DFT results

cubic Ni20Ca3As6 (Fm-3m, cubic)
functional: DFT-r2SCAN
calculated density: 7.56 g/cm^3
E_coh per atom: 4.23 eV atom⁻¹
density of states at the Fermi level: 0.307 per eV per atom

trigonal ZrY2O4F2 (P-3m1, trigonal), (0001) surface plane
functional: r²SCAN+rVV10
surface formation energy: 0.59 J/m²

monoclinic HfMgCu2O4 (P2/m, monoclinic), (11-1) surface plane
functional: DFT-r2SCAN
ionization energy: 4.81 eV

monoclinic AlCdAg2CsS4 (P2/c, monoclinic), (100) surface plane
functional: r²SCAN+rVV10
ionization energy: 3.96 eV

monoclinic RuIr8N2H6As8S10 (P2_1/c, monoclinic)
functional: rev-vdW-DF2
computed Eg (freestanding monolayer): 0.30 eV

hexagonal Pt2Si3 (P6_3/mmc, hexagonal)
functional: DFT-r2SCAN
calculated density: 9.91 g/cm^3
energy relative to the most stable decomposition products: 17 meV atom⁻¹
E_coh per atom: 5.61 eV atom⁻¹
density of states at the Fermi level: 0.24 per eV per atom

HfMo7N12 (Cm), interstitial H
functional: DFT-r2SCAN
remark: in a cell of 20 atoms
binding energy of an extra hydrogen atom to the host lattice: 1.24 eV
excess volume of the cell with one added H atom over the pristine cell: 1.2 Å^3

rhombohedral Sc3Ag4LuS8 (R3m, rhombohedral)
functional: DFT-r2SCAN
calculated density: 4.86 g/cm^3
energy relative to the most stable decomposition products: 8 meV atom⁻¹
E_coh per atom: 4.65 eV atom⁻¹

hexagonal Pt7Co2 (P6_3/mcm, hexagonal)
functional: DFT-r2SCAN
calculated density: 18.74 g/cm^3
energy relative to the most stable decomposition products: 53 meV atom⁻¹
E_coh per atom: 5.54 eV atom⁻¹
density of states at the Fermi level: 0.90 per eV per atom

hexagonal BTe (P6_3/mmc, hexagonal)
functional: DFT-HSE06
computed Eg (direct): 3.10 eV

tetragonal Zr3Si2 (P4/mbm, tetragonal), (211) surface plane
functional: DFT-r2SCAN
work function φ: 3.69 eV

tetragonal Al9CuHf2 (P4/mmm, tetragonal), (001) surface plane, slab: large
functional: DFT-r2SCAN
energy of hydrogen adsorption with the regularized-restored SCAN (r²SCAN) functional: -0.07 eV
energy of nitrogen adsorption with the regularized-restored SCAN (r²SCAN) functional: -0.89 eV
difference in adsorption energies (H minus N) at the r²SCAN level: 0.83 eV